formula & space group & case & theory & result \\
\hline
zinc blende SiC & - & substitutional Pt impurity at the Si site, 3C polytype, charge -1, spin 3/2, about Td symmetry, nucleus: C with 4 Si at 1.87 to 1.90 Å, 4.77 Å from the atom with the most spin, mean of 12 alike & DD-PBE0 on HSE06 geometries & A_iso(¹³C) 7.49 MHz; ¹³C anisotropic hyperfine parameter b (A∥ = a + 2b) 0.88 MHz; Voronoi spin population of the atom 0.025 electrons \\
C & Fd-3m & Hf on C's site, charge +1, spin 1/2, about Cs symmetry, nucleus: C with 3 C at 1.46 to 1.53 Å and 1 Hf at 1.89 Å, with the most spin, mean of 2 alike & HSE06 & A_iso(¹³C) 38.0 MHz; ¹³C anisotropic hyperfine parameter b (A∥ = a + 2b) 33.7 MHz; Voronoi spin population of the atom 0.263 electrons; atomic s spin population ρ_s (PAW sphere) 0.011 electrons; p-projected spin magnetization within the atom's PAW sphere 0.179 electrons \\